Computed values

monoclinic NaAl(CN2)2 [C2/m, no. 12] by r2SCAN+rVV10 -> enthalpy of formation -0.61 eV atom⁻¹
trigonal Na2BaMgV2O8 [P-3, no. 147] by r2SCAN -> enthalpy of formation -2.79 eV atom⁻¹
orthorhombic GaSiP [Imm2, no. 44] by HSE06 -> enthalpy of formation -0.30 eV atom⁻¹
trigonal GeCl2 [P-3m1, no. 164] by r2SCAN+rVV10 -> enthalpy of formation -0.87 eV atom⁻¹
rhombohedral Au3BSe3 [R3c, no. 161] by r2SCAN+rVV10 -> enthalpy of formation 0.13 eV atom⁻¹
tetragonal ZrCu2Be2 [I4/mmm, no. 139] by r2SCAN -> enthalpy of formation -0.15 eV atom⁻¹
KTl2Bi [Fm-3m] by r2SCAN+rVV10 -> enthalpy of formation -0.24 eV atom⁻¹
cubic MgIrCuSn [F-43m, no. 216] by r2SCAN+rVV10 -> enthalpy of formation -0.20 eV atom⁻¹
trigonal Bi2S3 [P-3m1, no. 164] by r2SCAN+rVV10 -> enthalpy of formation -0.42 eV atom⁻¹ [experiment: Bi2S3 (Pnma): formation enthalpy -143 kJ/mol (298 K)]
rhombohedral KBi2InO6 [R3, no. 146] by r2SCAN -> enthalpy of formation -1.40 eV atom⁻¹
trigonal BaAlSiH [P3m1, no. 156] by r2SCAN+rVV10 -> enthalpy of formation -0.56 eV atom⁻¹
cubic BaSn3 [Pm-3m, no. 221] by r2SCAN -> enthalpy of formation -0.36 eV atom⁻¹ [experiment: BaSn3 (P63/mmc): formation enthalpy -46.5 kcal/mol (298 K)]
monoclinic AgCdTeI [Cc, no. 9] by r2SCAN+rVV10 -> enthalpy of formation -0.35 eV atom⁻¹
orthorhombic CaYB8 [Pmmm, no. 47] by r2SCAN -> enthalpy of formation -0.45 eV atom⁻¹
cubic Rb2RhInH6 [Fm-3m, no. 225] by r2SCAN -> enthalpy of formation -0.24 eV atom⁻¹
rhombohedral ordered Sr0.5Ca0.5O [R-3m, no. 166] by r2SCAN+rVV10 -> enthalpy of formation -3.13 eV atom⁻¹